Calculated properties

* (101) face of α-cristobalite (SiO2) bearing 4.9 single silanols (≡Si–OH) per square nanometre, reaction B-O-H* + InMe3 → B-O-InMe2* + CH4 (next cycle's ligand exchange; following O-H* + BCl3 → O-BCl2* + HCl and then O-BCl2* + H2O → O-BCl(OH)* + HCl and then O-BCl(OH)* + H2O → O-B(OH)2* + HCl; the grafted B is bonded to one O of the surface), cell area 1.63 nm²: rev-vdW-DF2//r²SCAN+rVV10 (remark: not checked against measurements) energy of adsorption of the unreacted species (exothermic taken as negative) -0.69 eV, reaction energy from separated reactants to separated products at the most favorable site found -1.82 eV
* hydroxylated monoclinic ZrO2(-111), with 4.5 bridging OH per nm², reaction O-H* + Zr(OtBu)4 → O-Zr(OtBu)3* + tBuOH (first ligand exchange), 1.33 nm² cell: r²SCAN+rVV10 (remark: not checked against measurements; includes a rearrangement of the surface) energy of adsorption of the unreacted species (exothermic taken as negative) -2.83 eV
* hydroxylated TiO2 (anatase) (001), 4.7 terminal OH/nm^2, reaction O-H* + Ti(OMe)4 → O-Ti(OMe)3* + MeOH (first ligand exchange), 1.28 nm² supercell: ωB97M-V//r²SCAN+rVV10 (remark: not checked against measurements) precursor-state adsorption energy before reaction (negative = bound) -2.38 eV, reaction energy after desorption of the gaseous product, relative to the separated reactants -1.22 eV, reaction energy at the most stable site found, from separated reactants to separated products -1.48 eV, reaction energy to the adsorbed product state, referenced to the separated reactants, before desorption -1.53 eV, E_des of the gaseous product 0.31 eV
* Au(111) at zero adsorbate coverage, etch step HCl(g) → Cl (on 3 Au) + H (on 1 Au) (HCl breaking its H-Cl bond), 1.16 nm² supercell: r²SCAN+rVV10 (remark: not checked against measurements) adsorption energy of the unreacted molecule (negative = exothermic) -0.26 eV, product energy with respect to the separated reactants -0.09 eV
* Ge(100)-(2×1), with one Br on each dimer atom, etch step (*Ge)2GeBr2 + H2O(g) → (*Ge)GeBr2(OH) + *GeH (H2O breaking the Ge-Ge back bond; once the site has reacted with 1 Br2), 1.28 nm² cell: RPBE//r²SCAN+rVV10 (remark: not checked against measurements; includes the strain of a crowded layer; one ligand starts as a bridge to another atom) adsorption energy of the pre-reaction complex (negative if exothermic) 0.39 eV
* I-terminated Si(100)-(2×1) (one I per dimer atom), etch step (*Si)2(*SiI)SiI + HF(g) → (*Si)2(*SiI)SiF + HI(g) (HF replacing I), cell area 1.18 nm²: RPBE//r²SCAN+rVV10 (remark: not checked against measurements; includes the strain of a crowded layer) adsorption energy of the pre-reaction complex (negative if exothermic) -0.06 eV, relative energy of the separated products (separated reactants = 0) -0.81 eV, E(adsorbed products) − E(separated reactants) -0.78 eV, desorption energy of the gas-phase product -0.03 eV
* LiF(100) surface, ligand transfer F* + SiCl3(CH3) → Cl* + SiFCl2(CH3), which hands Cl to a top Li atom (originally bonded to 5 F), 1.18 nm² supercell: HSE06-D3(BJ)//r²SCAN+rVV10 (remark: not checked against measurements) adsorption energy of the unreacted molecule (negative = exothermic) -0.63 eV, reaction energy to the adsorbed products, referenced to the separated reactants, excluding desorption 0.24 eV, overall reaction energy for the lowest-energy surface structure found, separated reactants to separated products -0.32 eV
* hydroxylated h-La2O3(0001) with 10.0 OH/nm², reaction O-Ta(NtBu)(NEt2)2* + H2O → O-Ta(NtBu)(NEt2)(OH)* + HNEt2 (co-reactant's ligand exchange; following O-H* + Ta(NtBu)(NEt2)3 → O-Ta(NtBu)(NEt2)2* + HNEt2; the grafted Ta is bonded to one O and one OH of the surface), 1.20 nm² supercell: ωB97M-V//r²SCAN+rVV10 (remark: not checked against measurements) precursor-state adsorption energy before reaction (negative = bound) -0.75 eV, reaction energy after desorption of the gaseous product, relative to the separated reactants -0.35 eV, reaction energy at the most stable site found, from separated reactants to separated products -0.52 eV, reaction energy to the adsorbed product state, referenced to the separated reactants, before desorption -0.93 eV, E_des of the gaseous product 0.57 eV